Relaxed structures from a DFT study of interstitial Li at the C core of the basal 90° Shockley partial in SiC (P63mc)

They can include metastable forms and reference structures, such as a clean host or a free molecule. Learned potentials proposed many of the starting structures, and made any amorphous part.

The defect in the dipole's cell (C448LiSi448, charge -1), relaxed in r2SCAN:
897
Lattice="19.5304 -20.1947 -1.4829 17.7455 20.1947 1.5496 0 0 12.3107" pbc="T T T"
Si 5.295 -2.264 -0.053
C 19.093 -17.972 -0.018
Si 20.894 -17.35 -0.011
C 20.981 -15.454 0.005
C 15.687 -15.423 -0.008
Si 17.461 -14.801 0.001
Si 22.775 -14.832 0.013
C 17.499 -12.908 0.018
C 22.815 -12.925 0.031
Si 15.736 -12.273 0.016
Si 21.042 -12.289 0.028
Si 26.389 -12.321 0.05
C 10.43 -10.409 0.021
C 15.737 -10.395 0.031
C 21.053 -10.393 0.042
Si 13.963 -9.773 0.029
Si 19.274 -9.761 0.04
C 8.648 -7.942 0.009
C 13.943 -7.897 0.042
Si 10.417 -7.332 0.029
C 10.408 -5.481 0.043
C 31.808 -5.319 0.031
Si 6.925 -4.847 -0.01
Si 28.178 -4.578 0.037
C 6.978 -2.995 -0.033
C 33.725 -2.813 0.002
C 28.168 -2.603 0.002
Si 31.96 -2.151 -0.017
C 26.4 -10.401 0.054
Si 24.62 -9.752 0.052
C 19.253 -7.865 0.054
C 24.617 -7.834 0.064
C 29.971 -7.828 0.052
Si 15.698 -7.256 0.051
Si 21.025 -7.233 0.062
Si 26.399 -7.181 0.066
C 15.651 -5.376 0.07
C 20.974 -5.341 0.08
C 26.384 -5.259 0.079
Si 12.142 -4.805 0.059
Si 17.398 -4.728 0.077
Si 22.742 -4.695 0.09
C 12.093 -2.935 0.083
C 17.292 -2.837 0.097
C 22.629 -2.801 0.118
Si 10.322 -2.356 0.077
Si 15.494 -2.219 0.099
Si 20.802 -2.188 0.108
Si 26.228 -2.076 0.13
C 10.172 -0.532 0.143
C 15.293 -0.334 0.125
C 20.591 -0.304 0.126
Si 18.785 0.321 0.111
Si 13.46 0.267 0.159
Si 24.054 0.37 0.189
C 25.847 -0.221 0.297
C 29.616 -0.195 1.305
C 7.929 -0.546 1.393
Si 31.404 0.387 1.43
Si 18.239 -17.334 1.522
C 18.325 -15.442 1.538
Si 14.832 -14.774 1.533
Si 20.109 -14.814 1.546
Si 7.769 -7.337 1.545
C 7.778 -5.486 1.535
C 4.403 -2.885 1.492
C 30.993 -2.76 1.535
Si 7.837 -2.359 1.499
Si 2.684 -2.218 1.485
Si 34.658 -2.187 1.536
Si 29.206 -2.052 1.502
C 2.853 -0.322 1.465
C 34.862 -0.293 1.5
Si 4.66 0.283 1.457
Si 36.664 0.33 1.52
C 4.915 2.178 1.473
C 31.583 2.276 1.503
Si 6.766 2.757 1.479
Si 33.356 2.883 1.52
Si 28.167 3.024 1.526
C 6.815 4.671 1.509
C 28.18 4.872 1.541
Si 29.949 5.455 1.541
C 12.207 9.775 1.548
Si 10.43 10.434 1.543
C 15.797 12.308 1.534
C 21.097 12.282 1.542
Si 17.581 12.93 1.534
Si 22.869 12.89 1.545
Si 12.24 12.972 1.53
C 17.635 14.822 1.516
C 22.898 14.761 1.529
Si 19.427 15.45 1.516
Si 14.093 15.483 1.51
C 19.536 17.346 1.493
Si 17.795 17.993 1.487
C 23.651 -15.472 1.553
C 14.857 -12.891 1.552
C 20.151 -12.914 1.563
C 25.488 -12.948 1.584
Si 13.091 -12.266 1.551
Si 18.383 -12.283 1.561
Si 23.712 -12.299 1.575
C 13.087 -10.4 1.564
C 18.389 -10.395 1.575
C 23.726 -10.392 1.587
Si 11.312 -9.794 1.561
Si 16.614 -9.763 1.573
Si 21.943 -9.757 1.585
Si 27.291 -9.752 1.596
C 11.3 -7.933 1.568
C 16.591 -7.875 1.588
C 21.93 -7.853 1.598
C 27.296 -7.822 1.602
Si 13.053 -7.288 1.581
Si 18.354 -7.243 1.595
Si 23.708 -7.213 1.605
Si 29.078 -7.174 1.59
C 13.019 -5.418 1.601
C 18.301 -5.356 1.613
C 23.669 -5.313 1.623
C 29.09 -5.239 1.578
Si 9.536 -4.872 1.58
Si 14.752 -4.747 1.609
Si 20.059 -4.715 1.622
Si 30.92 -4.662 1.567
Si 25.448 -4.648 1.628
C 9.544 -3.028 1.616
C 14.654 -2.857 1.632
C 19.946 -2.822 1.643
Si 12.859 -2.251 1.637
Si 18.136 -2.202 1.637
C 10.495 2.085 1.629
C 15.951 2.201 1.625
C 21.259 2.23 1.634
C 26.432 2.391 1.636
Si 12.303 2.751 1.621
Si 17.71 2.836 1.622
Si 22.994 2.878 1.638
C 12.238 4.664 1.587
C 17.623 4.726 1.6
C 22.927 4.762 1.606
Si 8.625 5.28 1.559
Si 14.023 5.325 1.59
Si 19.386 5.365 1.6
Si 24.668 5.435 1.594
C 8.637 7.215 1.551
C 13.994 7.236 1.571
C 19.344 7.258 1.58
C 24.647 7.304 1.577
C 29.955 7.324 1.559
Si 12.206 7.859 1.564
Si 17.562 7.878 1.574
Si 22.873 7.899 1.579
Si 28.181 7.929 1.562
C 17.551 9.77 1.557
C 22.858 9.769 1.565
Si 15.777 10.406 1.551
Si 21.09 10.398 1.559
Si 26.399 10.391 1.567
C 25.356 -2.748 1.665
Si 23.494 -2.158 1.662
C 12.574 -0.377 1.708
C 17.942 -0.316 1.65
C 23.23 -0.279 1.713
Si 16.127 0.306 1.655
Si 21.431 0.338 1.669
Si 10.601 0.168 1.75
Si 26.626 0.546 1.879
Si 28.83 0.551 2.808
Si 7.321 0.209 2.895
C 6.979 -2.996 3.039
Si 5.3 -2.259 3.026
C 5.484 -0.359 2.992
C 32.226 -0.263 2.984
Si 2.027 0.317 3.006
Si 34.023 0.349 3.033
C 7.644 2.108 3.021
C 2.223 2.211 3.013
C 29.008 2.397 3.044
Si 4.043 2.824 3.016
Si 30.766 2.946 3.049
C 16.88 17.36 3.031
C 19.091 -17.97 3.062
Si 20.892 -17.346 3.07
C 20.979 -15.451 3.085
C 15.687 -15.423 3.069
Si 17.461 -14.801 3.079
Si 22.774 -14.829 3.094
C 17.499 -12.907 3.096
C 22.814 -12.923 3.111
Si 15.736 -12.273 3.094
Si 21.042 -12.288 3.106
Si 26.389 -12.32 3.129
C 10.43 -10.41 3.098
C 15.736 -10.395 3.108
C 21.053 -10.393 3.12
C 26.399 -10.4 3.132
Si 13.963 -9.773 3.106
Si 19.273 -9.761 3.117
Si 24.62 -9.752 3.129
C 8.648 -7.947 3.087
C 13.942 -7.896 3.118
C 19.254 -7.865 3.132
C 24.617 -7.834 3.141
C 29.971 -7.827 3.13
Si 10.417 -7.338 3.105
Si 15.697 -7.255 3.127
Si 21.025 -7.233 3.139
Si 26.399 -7.181 3.143
C 10.405 -5.488 3.119
C 15.649 -5.373 3.145
C 31.807 -5.319 3.109
Si 6.924 -4.852 3.065
Si 12.134 -4.804 3.14
Si 28.178 -4.578 3.114
C 33.725 -2.813 3.08
C 28.169 -2.603 3.08
Si 31.96 -2.151 3.061
C 34.198 2.239 3.058
Si 9.526 2.671 3.132
C 9.522 4.618 3.111
C 14.942 4.708 3.133
C 20.284 4.739 3.143
C 25.549 4.834 3.134
C 30.812 4.819 3.075
Si 5.927 5.327 3.051
Si 11.319 5.287 3.119
Si 16.715 5.351 3.133
Si 22.037 5.384 3.141
Si 27.303 5.471 3.091
C 11.311 7.215 3.103
C 16.675 7.251 3.115
C 22 7.269 3.12
C 27.297 7.331 3.099
Si 9.531 7.86 3.091
Si 14.887 7.87 3.108
Si 20.224 7.884 3.116
Si 25.523 7.919 3.112
C 9.537 9.785 3.082
C 14.883 9.77 3.091
C 20.208 9.767 3.1
C 25.513 9.778 3.106
Si 13.105 10.414 3.085
Si 18.439 10.403 3.093
Si 23.74 10.392 3.102
C 13.124 12.326 3.071
C 18.453 12.297 3.076
C 23.74 12.263 3.087
Si 14.917 12.942 3.069
Si 20.23 12.917 3.077
C 14.968 14.839 3.052
C 20.277 14.803 3.061
Si 22.058 15.419 3.064
Si 16.771 15.463 3.052
C 20.974 -5.341 3.157
C 26.384 -5.259 3.157
Si 17.396 -4.726 3.153
Si 22.742 -4.695 3.167
C 12.074 -2.922 3.174
C 17.286 -2.835 3.172
C 22.63 -2.801 3.195
Si 10.3 -2.387 3.197
Si 15.485 -2.216 3.171
Si 20.804 -2.188 3.184
Si 26.229 -2.077 3.207
C 15.27 -0.331 3.194
C 20.595 -0.304 3.202
Si 13.421 0.271 3.217
Si 18.791 0.323 3.184
C 13.253 2.168 3.165
C 18.619 2.216 3.163
C 23.873 2.26 3.184
Si 15.026 2.813 3.157
Si 20.367 2.852 3.167
Si 25.573 2.973 3.172
Si 24.055 0.37 3.266
C 25.847 -0.221 3.375
C 9.861 -0.561 3.469
C 8.258 -0.554 4.249
C 29.615 -0.195 4.383
Si 7.873 -2.389 4.545
C 2.871 -0.32 4.545
Si 4.687 0.292 4.527
Si 31.404 0.387 4.508
C 17.968 19.889 4.55
Si 18.237 -17.332 4.6
C 23.652 -15.47 4.633
C 18.324 -15.44 4.616
Si 14.832 -14.774 4.611
Si 20.107 -14.812 4.625
C 14.857 -12.892 4.629
C 20.15 -12.913 4.641
Si 13.092 -12.266 4.628
Si 18.383 -12.282 4.638
C 13.088 -10.401 4.641
Si 11.313 -9.797 4.638
C 11.301 -7.936 4.645
Si 7.768 -7.346 4.622
C 7.777 -5.496 4.611
Si 30.92 -4.662 4.644
C 4.408 -2.884 4.567
C 30.992 -2.76 4.612
Si 2.688 -2.217 4.564
Si 34.655 -2.187 4.616
Si 29.205 -2.052 4.58
C 34.858 -0.293 4.581
Si 36.658 0.332 4.602
C 4.914 2.187 4.555
C 31.582 2.275 4.581
Si 6.762 2.771 4.559
Si 33.356 2.883 4.598
Si 28.167 3.024 4.604
C 6.814 4.68 4.593
C 28.18 4.872 4.619
Si 8.626 5.283 4.634
Si 29.949 5.455 4.619
C 8.637 7.218 4.629
C 13.996 7.239 4.649
C 29.955 7.324 4.637
Si 12.206 7.861 4.639
Si 28.182 7.928 4.639
C 12.207 9.776 4.625
C 17.551 9.77 4.634
C 22.858 9.768 4.642
Si 10.43 10.435 4.62
Si 15.777 10.406 4.627
Si 21.089 10.397 4.636
Si 26.399 10.388 4.644
C 15.796 12.308 4.611
C 21.096 12.281 4.62
Si 17.58 12.93 4.611
Si 22.869 12.887 4.623
Si 12.24 12.972 4.607
C 17.633 14.821 4.595
C 22.897 14.757 4.608
Si 19.424 15.449 4.596
Si 14.093 15.483 4.588
C 19.529 17.344 4.578
Si 17.79 17.993 4.57
C 25.489 -12.949 4.665
Si 23.713 -12.299 4.655
C 18.389 -10.394 4.652
C 23.726 -10.392 4.665
Si 16.614 -9.763 4.65
Si 21.943 -9.757 4.662
Si 27.292 -9.751 4.673
C 16.591 -7.875 4.664
C 21.931 -7.853 4.676
C 27.296 -7.822 4.679
Si 13.054 -7.289 4.658
Si 18.354 -7.243 4.672
Si 23.708 -7.212 4.683
Si 29.078 -7.173 4.668
C 13.021 -5.418 4.675
C 18.302 -5.356 4.688
C 23.669 -5.313 4.7
C 29.09 -5.238 4.655
Si 9.539 -4.906 4.668
Si 14.754 -4.748 4.686
Si 20.059 -4.715 4.698
Si 25.448 -4.648 4.706
C 9.551 -3.079 4.719
C 14.658 -2.857 4.708
C 19.947 -2.823 4.718
C 25.357 -2.748 4.743
Si 12.868 -2.255 4.719
Si 18.139 -2.202 4.71
Si 23.494 -2.158 4.739
C 17.948 -0.316 4.718
Si 16.136 0.309 4.714
Si 21.432 0.338 4.746
C 10.514 2.087 4.696
C 15.957 2.203 4.695
C 21.259 2.23 4.712
C 26.432 2.391 4.713
Si 12.312 2.764 4.691
Si 17.714 2.838 4.696
Si 22.994 2.878 4.716
C 12.243 4.671 4.664
C 17.625 4.728 4.676
C 22.927 4.762 4.684
Si 14.026 5.329 4.666
Si 19.387 5.366 4.677
Si 24.668 5.435 4.672
C 19.345 7.259 4.658
C 24.647 7.304 4.654
Si 17.563 7.879 4.651
Si 22.873 7.898 4.656
C 12.587 -0.373 4.784
C 23.231 -0.279 4.79
Si 10.694 0.183 4.906
Si 26.626 0.546 4.958
Si 7.49 0.197 5.884
Si 28.829 0.551 5.886
C 5.596 -0.362 6.01
C 19.091 -17.97 6.139
Si 20.891 -17.346 6.145
C 15.686 -15.423 6.148
Si 6.932 -4.85 6.136
C 7 -2.981 6.097
Si 5.321 -2.257 6.087
Si 31.959 -2.151 6.139
C 32.224 -0.263 6.062
Si 2.035 0.319 6.079
Si 34.02 0.349 6.112
C 7.689 2.101 6.078
C 2.226 2.214 6.091
C 34.197 2.24 6.136
C 29.008 2.397 6.121
Si 4.047 2.826 6.094
Si 30.765 2.946 6.126
Si 5.93 5.325 6.133
C 13.124 12.327 6.149
Si 14.917 12.943 6.147
C 14.967 14.838 6.13
C 20.278 14.803 6.139
Si 22.06 15.419 6.14
Si 16.769 15.463 6.131
C 16.877 17.36 6.111
C 20.979 -15.45 6.162
Si 17.46 -14.8 6.157
Si 22.773 -14.829 6.172
C 17.499 -12.907 6.174
C 22.813 -12.923 6.189
Si 15.736 -12.273 6.171
Si 21.041 -12.288 6.184
Si 26.39 -12.317 6.206
C 10.431 -10.41 6.176
C 15.737 -10.395 6.185
C 21.053 -10.393 6.197
C 26.4 -10.399 6.21
Si 13.963 -9.774 6.183
Si 19.273 -9.761 6.195
Si 24.62 -9.751 6.207
C 8.649 -7.949 6.165
C 13.943 -7.897 6.195
C 19.253 -7.865 6.209
C 24.617 -7.834 6.219
C 29.971 -7.827 6.208
Si 10.421 -7.347 6.187
Si 15.698 -7.256 6.204
Si 21.025 -7.233 6.217
Si 26.399 -7.181 6.221
C 10.414 -5.502 6.203
C 15.652 -5.375 6.22
C 20.974 -5.341 6.234
C 26.384 -5.259 6.234
C 31.807 -5.319 6.187
Si 12.142 -4.812 6.22
Si 17.399 -4.728 6.229
Si 22.742 -4.695 6.244
Si 28.178 -4.578 6.192
C 17.295 -2.837 6.246
C 33.723 -2.813 6.159
C 28.168 -2.603 6.158
Si 15.5 -2.218 6.244
C 13.276 2.176 6.229
C 18.619 2.216 6.24
Si 9.562 2.691 6.194
Si 15.04 2.821 6.228
Si 20.367 2.852 6.245
Si 25.573 2.973 6.25
C 9.533 4.63 6.184
C 14.95 4.714 6.208
C 20.284 4.739 6.221
C 25.549 4.835 6.212
C 30.812 4.819 6.153
Si 11.328 5.297 6.194
Si 16.72 5.355 6.21
Si 22.037 5.384 6.219
Si 27.303 5.471 6.168
C 11.314 7.222 6.18
C 16.678 7.253 6.192
C 22.001 7.269 6.198
C 27.298 7.331 6.177
Si 9.533 7.864 6.167
Si 14.89 7.873 6.185
Si 20.224 7.885 6.194
Si 25.523 7.918 6.19
C 9.538 9.787 6.16
C 14.883 9.772 6.169
C 20.208 9.767 6.178
C 25.513 9.776 6.184
Si 13.106 10.415 6.162
Si 18.439 10.403 6.171
Si 23.739 10.389 6.179
C 18.453 12.297 6.154
C 23.739 12.259 6.165
Si 20.231 12.917 6.155
C 12.092 -2.931 6.252
C 22.63 -2.801 6.272
Si 10.325 -2.397 6.281
Si 20.804 -2.188 6.261
Si 26.228 -2.077 6.285
C 15.307 -0.332 6.252
C 20.595 -0.304 6.278
Si 13.489 0.279 6.271
Si 18.792 0.322 6.258
Si 24.054 0.37 6.344
C 23.872 2.26 6.262
C 25.847 -0.221 6.453
C 9.931 -0.562 6.554
C 8.314 -0.568 7.308
C 29.614 -0.195 7.461
C 4.42 -2.88 7.632
Si 7.898 -2.398 7.616
Si 2.699 -2.216 7.632
C 2.903 -0.32 7.598
Si 4.741 0.284 7.566
Si 31.403 0.387 7.586
C 4.939 2.179 7.622
Si 6.794 2.739 7.633
Si 17.792 17.993 7.647
C 17.973 19.89 7.626
Si 18.237 -17.333 7.677
C 23.656 -15.476 7.706
C 18.324 -15.441 7.694
Si 14.832 -14.774 7.689
Si 20.107 -14.813 7.702
C 25.49 -12.951 7.738
C 14.857 -12.892 7.707
C 20.15 -12.914 7.719
Si 13.092 -12.267 7.706
Si 18.383 -12.283 7.716
Si 23.713 -12.3 7.731
C 13.089 -10.402 7.719
C 18.389 -10.394 7.73
C 23.727 -10.393 7.742
Si 11.314 -9.798 7.718
Si 16.614 -9.763 7.728
Si 21.944 -9.758 7.74
C 11.304 -7.939 7.726
C 16.591 -7.875 7.741
Si 7.769 -7.342 7.699
Si 13.056 -7.291 7.736
Si 18.355 -7.243 7.749
Si 29.078 -7.173 7.746
C 7.782 -5.491 7.685
C 29.09 -5.238 7.733
Si 9.548 -4.905 7.747
Si 30.92 -4.662 7.722
C 30.992 -2.76 7.691
Si 34.656 -2.187 7.693
Si 29.205 -2.052 7.658
C 34.859 -0.292 7.657
Si 36.66 0.332 7.677
C 10.566 2.107 7.741
C 31.581 2.276 7.659
Si 33.355 2.883 7.676
Si 28.167 3.024 7.681
C 6.828 4.661 7.67
C 12.258 4.684 7.739
C 28.18 4.871 7.697
Si 8.631 5.289 7.705
Si 14.037 5.337 7.742
Si 24.668 5.435 7.75
Si 29.949 5.455 7.696
C 8.638 7.221 7.705
C 14 7.244 7.726
C 19.345 7.259 7.736
C 24.647 7.304 7.733
C 29.956 7.323 7.714
Si 12.21 7.865 7.716
Si 17.564 7.88 7.73
Si 22.873 7.897 7.734
Si 28.182 7.928 7.717
C 12.208 9.779 7.703
C 17.552 9.771 7.713
C 22.858 9.768 7.721
Si 10.43 10.436 7.698
Si 15.777 10.407 7.706
Si 21.09 10.398 7.714
Si 26.399 10.386 7.722
C 15.796 12.308 7.689
C 21.098 12.282 7.697
Si 17.581 12.93 7.689
Si 22.871 12.889 7.7
Si 12.24 12.972 7.685
C 17.634 14.821 7.673
C 22.903 14.761 7.683
Si 19.425 15.449 7.673
Si 14.092 15.483 7.666
C 19.531 17.344 7.653
Si 27.292 -9.751 7.751
C 21.93 -7.853 7.754
C 27.296 -7.822 7.757
Si 23.708 -7.213 7.761
C 13.027 -5.423 7.753
C 18.303 -5.357 7.766
C 23.669 -5.313 7.778
Si 14.761 -4.751 7.763
Si 20.06 -4.716 7.776
Si 25.447 -4.648 7.784
C 9.569 -3.083 7.791
C 14.678 -2.862 7.782
C 19.949 -2.823 7.796
C 25.356 -2.748 7.82
Si 12.896 -2.257 7.792
Si 18.142 -2.203 7.787
Si 23.493 -2.158 7.817
C 12.699 -0.369 7.809
C 17.954 -0.317 7.795
Si 16.147 0.308 7.79
Si 21.429 0.338 7.824
C 15.957 2.203 7.774
C 21.257 2.229 7.79
C 26.432 2.391 7.791
Si 12.343 2.781 7.757
Si 17.715 2.838 7.775
Si 22.993 2.878 7.794
C 17.626 4.728 7.754
C 22.927 4.762 7.762
Si 19.388 5.366 7.755
C 23.228 -0.279 7.868
Si 10.859 0.196 7.926
Si 26.625 0.546 8.036
Si 7.521 0.124 8.99
Si 28.829 0.551 8.964
C 5.583 -0.369 9.07
C 32.225 -0.263 9.139
Si 2.049 0.317 9.14
C 19.094 -17.971 9.214
Si 20.895 -17.349 9.22
C 20.981 -15.453 9.238
C 15.687 -15.423 9.225
Si 17.461 -14.801 9.234
Si 22.776 -14.833 9.246
Si 15.736 -12.274 9.249
C 8.649 -7.944 9.243
Si 6.936 -4.841 9.211
C 7.008 -2.974 9.17
C 33.724 -2.813 9.236
C 28.168 -2.603 9.236
Si 5.324 -2.256 9.159
Si 31.959 -2.151 9.217
Si 34.022 0.349 9.189
C 7.73 2.077 9.17
C 2.231 2.211 9.161
C 34.197 2.24 9.214
C 29.007 2.397 9.199
Si 9.618 2.734 9.221
Si 4.052 2.818 9.161
Si 30.765 2.946 9.204
C 30.812 4.819 9.231
Si 5.932 5.322 9.203
Si 27.303 5.471 9.246
Si 9.534 7.862 9.245
C 9.538 9.786 9.238
C 14.884 9.773 9.247
Si 13.106 10.415 9.241
Si 18.439 10.403 9.249
C 13.124 12.327 9.227
C 18.455 12.298 9.231
C 23.74 12.261 9.242
Si 14.917 12.943 9.225
Si 20.233 12.918 9.232
C 14.968 14.839 9.208
C 20.282 14.804 9.215
Si 22.065 15.422 9.214
Si 16.77 15.463 9.208
C 16.878 17.36 9.188
C 17.499 -12.908 9.252
C 22.814 -12.925 9.265
Si 21.042 -12.289 9.261
Si 26.39 -12.321 9.282
C 10.43 -10.41 9.255
C 15.737 -10.395 9.263
C 21.053 -10.393 9.275
C 26.4 -10.401 9.287
Si 13.964 -9.774 9.262
Si 19.273 -9.761 9.273
Si 24.62 -9.752 9.285
C 13.944 -7.898 9.274
C 19.253 -7.865 9.287
C 24.617 -7.834 9.297
C 29.971 -7.828 9.285
Si 10.422 -7.342 9.266
Si 15.699 -7.258 9.282
Si 21.025 -7.233 9.295
Si 26.399 -7.181 9.299
C 10.417 -5.498 9.283
C 15.654 -5.377 9.299
C 20.974 -5.341 9.312
C 26.384 -5.259 9.312
C 31.807 -5.319 9.264
Si 12.147 -4.807 9.294
Si 17.401 -4.729 9.308
Si 22.742 -4.695 9.323
Si 28.178 -4.578 9.27
C 12.105 -2.936 9.321
C 17.3 -2.838 9.325
Si 10.342 -2.331 9.33
Si 15.508 -2.221 9.324
Si 20.803 -2.189 9.34
C 15.323 -0.334 9.334
Si 13.514 0.274 9.344
Si 18.787 0.321 9.341
C 13.272 2.173 9.312
C 18.616 2.215 9.321
C 23.872 2.26 9.34
Si 15.039 2.819 9.31
Si 20.365 2.851 9.324
Si 25.573 2.973 9.328
C 9.546 4.644 9.253
C 14.95 4.714 9.287
C 20.283 4.738 9.299
C 25.549 4.834 9.29
Si 11.341 5.306 9.27
Si 16.72 5.354 9.289
Si 22.036 5.384 9.297
C 11.318 7.225 9.257
C 16.678 7.253 9.271
C 22 7.269 9.276
C 27.298 7.331 9.255
Si 14.891 7.874 9.264
Si 20.224 7.885 9.273
Si 25.523 7.918 9.268
C 20.209 9.768 9.256
C 25.513 9.777 9.263
Si 23.74 10.39 9.257
C 22.629 -2.801 9.351
Si 26.228 -2.077 9.363
C 10.207 -0.504 9.436
C 20.592 -0.305 9.358
Si 24.053 0.369 9.422
C 25.846 -0.221 9.531
C 29.615 -0.195 10.539
C 7.855 -0.576 10.644
Si 4.722 0.275 10.642
C 4.419 -2.88 10.71
Si 7.842 -2.387 10.741
Si 2.697 -2.217 10.707
Si 29.205 -2.052 10.736
C 2.89 -0.321 10.67
C 34.863 -0.293 10.733
Si 31.404 0.387 10.664
Li 8.815 1.08 10.711
C 4.929 2.173 10.693
C 31.582 2.276 10.736
Si 6.765 2.756 10.706
C 6.824 4.667 10.74
C 17.636 14.822 10.75
Si 19.428 15.45 10.749
Si 14.093 15.483 10.743
C 19.537 17.345 10.725
Si 17.796 17.993 10.72
C 17.982 19.89 10.694
Si 18.239 -17.334 10.754
C 23.655 -15.478 10.782
C 18.325 -15.442 10.771
Si 14.832 -14.774 10.767
Si 20.109 -14.815 10.779
C 25.489 -12.951 10.815
C 14.857 -12.892 10.785
C 20.151 -12.915 10.796
Si 13.092 -12.266 10.784
Si 18.383 -12.283 10.794
Si 23.713 -12.3 10.808
C 13.088 -10.401 10.797
C 18.39 -10.395 10.808
C 23.726 -10.393 10.82
Si 11.313 -9.796 10.797
Si 16.614 -9.763 10.806
Si 21.944 -9.758 10.818
Si 27.292 -9.752 10.829
C 11.303 -7.936 10.805
C 16.591 -7.875 10.82
C 21.93 -7.854 10.832
C 27.296 -7.822 10.835
Si 7.769 -7.334 10.776
Si 13.056 -7.29 10.815
Si 18.354 -7.243 10.828
Si 23.708 -7.213 10.838
Si 29.078 -7.174 10.823
C 7.779 -5.48 10.765
C 13.027 -5.423 10.832
C 18.302 -5.357 10.846
C 29.09 -5.239 10.811
Si 9.542 -4.875 10.81
Si 14.762 -4.753 10.841
Si 30.92 -4.662 10.8
C 9.548 -3.038 10.839
C 30.992 -2.76 10.768
Si 34.658 -2.187 10.769
Si 36.666 0.331 10.75
C 10.547 2.104 10.84
Si 12.331 2.773 10.846
Si 33.355 2.883 10.754
Si 28.167 3.024 10.759
C 12.252 4.678 10.818
C 17.624 4.726 10.834
C 22.927 4.762 10.84
C 28.18 4.872 10.775
Si 8.632 5.279 10.786
Si 14.033 5.333 10.822
Si 19.386 5.365 10.834
Si 24.668 5.435 10.827
Si 29.949 5.455 10.774
C 8.639 7.214 10.783
C 13.999 7.241 10.804
C 19.344 7.258 10.814
C 24.647 7.304 10.811
C 29.955 7.324 10.792
Si 12.209 7.864 10.797
Si 17.563 7.879 10.808
Si 22.873 7.898 10.812
Si 28.182 7.928 10.795
C 12.208 9.777 10.782
C 17.552 9.77 10.791
C 22.858 9.769 10.798
Si 10.43 10.435 10.776
Si 15.777 10.406 10.784
Si 21.091 10.399 10.792
Si 26.399 10.389 10.8
C 15.797 12.308 10.767
C 21.099 12.284 10.775
Si 17.582 12.93 10.767
Si 22.873 12.893 10.777
Si 12.24 12.972 10.763
C 22.906 14.766 10.759
C 23.669 -5.313 10.856
Si 20.059 -4.715 10.855
Si 25.447 -4.648 10.862
C 14.683 -2.866 10.862
C 19.947 -2.823 10.876
C 25.356 -2.748 10.898
Si 12.903 -2.27 10.865
Si 18.139 -2.203 10.87
Si 23.493 -2.158 10.895
C 12.739 -0.384 10.903
C 17.945 -0.318 10.882
C 23.228 -0.28 10.946
Si 10.923 0.146 10.934
Si 16.133 0.306 10.884
Si 21.429 0.338 10.903
C 15.952 2.201 10.858
C 21.257 2.229 10.868
C 26.432 2.391 10.869
Si 17.711 2.836 10.856
Si 22.993 2.878 10.872
Si 26.626 0.546 11.113
Si 28.83 0.551 12.042
C 5.445 -0.368 12.216
C 32.227 -0.263 12.216
Si 7.281 0.148 12.222
Si 2.043 0.314 12.222
C 7.667 2.083 12.243
C 2.229 2.208 12.239
Si 4.048 2.815 12.242
Si 34.025 0.349 12.266
C 34.199 2.239 12.291
C 29.008 2.397 12.277
Si 30.765 2.946 12.282
C 9.531 4.625 12.34
C 30.812 4.819 12.308
Si 5.93 5.324 12.281
Si 27.303 5.471 12.324
C 11.314 7.217 12.335
C 16.676 7.251 12.349
C 27.297 7.331 12.332
Si 9.532 7.859 12.324
Si 14.888 7.871 12.342
Si 20.224 7.885 12.35
Si 25.523 7.919 12.345
C 9.538 9.784 12.315
C 14.883 9.771 12.325
C 20.209 9.767 12.333
C 25.513 9.778 12.34
Si 13.106 10.414 12.319
Si 18.439 10.403 12.327
Si 23.74 10.393 12.335
C 13.124 12.327 12.305
C 18.455 12.298 12.309
C 23.741 12.265 12.32
Si 14.917 12.943 12.302
Si 20.232 12.919 12.31
C 14.969 14.839 12.285
C 20.281 14.805 12.292
Si 22.065 15.422 12.292
Si 16.771 15.463 12.284
C 16.881 17.36 12.263
C 13.255 2.166 12.402
C 18.616 2.215 12.399
C 23.872 2.26 12.417
Si 9.572 2.698 12.385
Si 15.028 2.813 12.393
Si 20.365 2.851 12.401
Si 25.573 2.973 12.405
C 14.944 4.708 12.367
C 20.283 4.738 12.377
C 25.549 4.835 12.367
Si 11.329 5.292 12.351
Si 16.716 5.351 12.368
Si 22.036 5.384 12.374
C 22 7.269 12.354
C 17.979 19.889 13.773
